Simulation summary

At the optB86b-vdW on r2SCAN geometries level, vacancy-mediated Re diffusion in ruthenium aluminide (RuAl) (Pm3̄m, No. 221) (from substitutional Re on the Ru sublattice plus an Ru vacancy, the most stable pair having Re on an Al site) (remark: the same calculation in r2SCAN missed its lab check; an upper bound) shows an activation energy of diffusion at a fixed vacancy concentration of 2.10 eV.
At the PBEsol on r2SCAN geometries level, vacancy-mediated Cd diffusion in titanium diboride (TiB₂) (P6/mmm, No. 191) (substitutional on the Ti site, paired with V_Ti) (remark: the same calculation in r2SCAN missed its lab check; may not be converged with the cell's size) shows an activation energy of diffusion at a fixed vacancy concentration of 5.46 eV.
At the RPBE on r2SCAN geometries level, vacancy-mediated Be diffusion in tantalum mononitride (TaN) (P6̄2m, No. 189) (substitutional on the Ta site, paired with V_Ta) (remark: the same calculation in r2SCAN missed its lab check; may not be converged with the cell's size) shows an activation energy of diffusion at a fixed vacancy concentration of 3.91 eV.
At the optB86b-vdW on r2SCAN geometries level, vacancy-mediated La diffusion in tungsten carbide (WC) (P6̄m2, No. 187) (substitutional on the W site, paired with V_W) (remark: the same calculation in r2SCAN missed its lab check; may not be converged with the cell's size) shows an activation energy of diffusion at a fixed vacancy concentration of 2.61 eV.
According to r²SCAN, vacancy-mediated Bi diffusion in rhodium aluminide (RhAl) (Pm3̄m, No. 221) (substitutional on the Rh site, paired with V_Rh) (remark: this method missed its lab check; may not be converged with the cell's size; an upper bound) has an activation energy of diffusion at a fixed vacancy concentration of 3.01 eV.
According to r²SCAN, Pd migration by the vacancy mechanism in IrAl (Pm-3m) (on Ir's site, paired with a vacancy of Ir) (remark: this method missed its lab check; the ideal crystal is unstable in this method; an upper bound) has an activation energy of diffusion at a fixed vacancy concentration of 4.94 eV.